Computed values

crystal & case & method & remark & result \\
\hline
amorphous Si$_{3}$N$_{4}$ with surface densities of 4.3 NH$_{2}$ and 4.3 NH per nm² & reaction [C2H2N3]* + MoO2Cl2 → Cl* + [C2H2N3]MoO2Cl at a full inhibitor layer of 1,2,4-triazole (bound by triazole + NH2* → C2H2N3* + NH3; 3.4 per nm²), less one molecule per cell,, lateral cell area: 1.16 nm² & rev-vdW-DF2//r2SCAN+rVV10 & not checked against measurements; its edge-sharing tetrahedra may be unusually reactive; one patch of a glass that a learned potential made; the slab has a lower form & apparent activation energy relative to the separated reactants 1.42 eV; activation barrier from the adsorbed state 2.66 eV; reaction energy from the separated reactants to the adsorbed products -0.27 eV; energy of the separated products relative to the separated reactants 0.36 eV \\
W (110), bare & reaction Mo(cht)(CO)3 → Mo(cht)(CO)2* + CO* (Mo(cht)(CO)3 = tricarbonyl(cycloheptatriene)molybdenum) at a full inhibitor layer of 3-hexyne (bound by hexyne → C6H9* + ½ H2; 3.4 per nm²), lateral cell area: 1.48 nm² & r2SCAN+rVV10 & not checked against measurements; an unconfirmed saddle & apparent activation energy relative to the separated reactants 1.27 eV; activation barrier from the adsorbed state 1.90 eV; ΔE$_{TS}$ = E$_{TS}$(with inhibitor) − E$_{TS}$(without inhibitor), best site on each surface 7.35 eV \\
methylated amorphous SiO2 (a model of SiOCH), with 2.8 Si-CH3 and 1.4 OH per nm² & reaction [C4H7O2]* + Ru(tmm)(CO)3 → [C4H7O2]Ru(tmm)(CO)2* + CO (Ru(tmm)(CO)3 = tricarbonyl(trimethylenemethane)ruthenium) at a full inhibitor layer of butanoic acid (bound by nPrCOOH + OH* → C4H7O2* + H2O; 0.7 per nm²), 1.45 nm² cell & rev-vdW-DF2//r2SCAN+rVV10 & not checked against measurements; an unconfirmed saddle; one patch of a glass that a learned potential made; the slab may have a lower form & apparent activation energy relative to the separated reactants 1.40 eV; activation barrier from the adsorbed state 1.88 eV \\
amorphous HfO2 with 6.7 OH per nm² & reaction [C6H6N]* + HfCp2Cl2 → Cl* + [C6H6N]Hf(C5H5)2Cl (HfCp2Cl2 = dichlorobis(cyclopentadienyl)hafnium) at a full inhibitor layer of aniline (bound by aniline + OH* → C6H6N* + H2O; 4.2 per nm²), 1.19 nm² cell & HSE06-D3(BJ)//r2SCAN+rVV10 & not checked against measurements; one patch of a glass that a learned potential made & apparent activation energy relative to the separated reactants 1.47 eV; activation barrier from the adsorbed state 2.26 eV; reaction energy from the separated reactants to the adsorbed products -0.54 eV; energy of the separated products relative to the separated reactants 0.67 eV \\
Si$_{32}$P$_{4}$O$_{74}$ model of phosphosilicate glass with one phosphorus atom per eight silicon atoms & reaction Si-O + HBr → Si-Br + H-O of one molecule with one Si-O bond, one bond selected for low E$_{TS}$, r = 1.63 Å, CN(attacked Si) = 4 O, CN(leaving O) = 2 Si, θ(Si–O–Si) = 126° & r2SCAN+rVV10 & barely checked against measurements; the glass is a bond-switching model; probably about 0.2 eV too low, to judge by coupled cluster on molecules; the attacked bond doesn't fully break & transition state energy E$_{TS}$ (referenced to the free gas and pristine glass) 0.70 eV; energy barrier relative to the most stable pre-reaction complex at the bond 1.08 eV \\
Mo (110), bare & reaction MoO2Cl2 → MoOCl2* + O* at a full inhibitor layer of ethanol (bound by EtOH → C2H5O* + ½ H2; 5.9 per nm²), lateral cell area: 1.54 nm² & rev-vdW-DF2//r2SCAN+rVV10 & not checked against measurements; from a constrained structure, not a true saddle; the inhibitors move aside, over an unknown barrier; the top may be a constrained point on the way into the layer & apparent activation energy relative to the separated reactants -0.64 eV; ΔE$_{TS}$ = E$_{TS}$(with inhibitor) − E$_{TS}$(without inhibitor), best site on each surface 4.00 eV \\
bare Ru(0001) & reaction Hf(NEtMe)4 → Hf(NEtMe)3* + NEtMe* (Hf(NEtMe)4 = tetrakis(ethylmethylamido)hafnium) at a full inhibitor layer of acetic acid (bound by AcOH → C2H3O2* + ½ H2; 7.6 per nm²), less one molecule per cell,, 1.57 nm² cell & optB88-vdW//r2SCAN+rVV10 & not checked against measurements; from a constrained structure, not a true saddle & apparent activation energy relative to the separated reactants 2.96 eV; activation barrier from the adsorbed state 3.90 eV; ΔE$_{TS}$ = E$_{TS}$(with inhibitor) − E$_{TS}$(without inhibitor), best site on each surface 5.27 eV \\
amorphous Al$_{2}$O$_{3}$ with 7.2 OH per 100 Å² of surface & reaction O-H* + Ru(EtCp)2 → O-Ru(EtCp)* + EtCpH (Ru(EtCp)2 = bis(ethylcyclopentadienyl)ruthenium), lateral cell area: 1.11 nm² & optB88-vdW//r2SCAN+rVV10 & r2SCAN+rVV10 missed its lab check on barriers; one patch of a glass that a learned potential made; the slab has a lower form & apparent activation energy relative to the separated reactants 0.53 eV \\
amorphous Ta$_{2}$O$_{5}$ with 4.7 OH per 100 Å² of surface & reaction Ru(tmm)(CO)3 → Ru(tmm)(CO)2* + CO (Ru(tmm)(CO)3 = tricarbonyl(trimethylenemethane)ruthenium) at a full inhibitor layer of aniline (bound by aniline + OH* → C6H6N* + H2O; 3.9 per nm²), less one molecule per cell,, lateral cell area: 1.27 nm² & optB88-vdW//r2SCAN+rVV10 & not checked against measurements; one patch of a glass that a learned potential made; the slab has a lower form & apparent activation energy relative to the separated reactants 1.08 eV; activation barrier from the adsorbed state 1.85 eV; ΔE$_{TS}$ = E$_{TS}$(with inhibitor) − E$_{TS}$(without inhibitor), best site on each surface 0.53 eV; reaction energy from the separated reactants to the adsorbed products 0.74 eV; energy of the separated products relative to the separated reactants 0.93 eV \\
organosilicate glass (SiCOH) with two methyl groups to three Si (modelled as Si27C18O45H54) & reaction Si-CH3 + HCl → Si-Cl + CH4 of one molecule with one Si-CH3 bond, at one 1.84 Å bond picked for a low transition state, with the attacked Si bonded to 3 O and 1 C, and the leaving C to 3 H and 1 Si at angles of 109°, 112° and 112° to the bond & r2SCAN+rVV10 & barely checked against measurements; the glass is a bond-switching model; probably about 0.2 eV too low, to judge by coupled cluster on molecules & transition state energy E$_{TS}$ (referenced to the free gas and pristine glass) 1.27 eV; energy barrier relative to the most stable pre-reaction complex at the bond 1.64 eV \\
TiN(100) (clean surface) & reaction H2 → H* + H* (on the surface's metal atoms), lateral cell area: 1.16 nm² & RPBE//r2SCAN+rVV10 & r2SCAN+rVV10 missed its lab check on barriers & apparent activation energy relative to the separated reactants 1.39 eV \\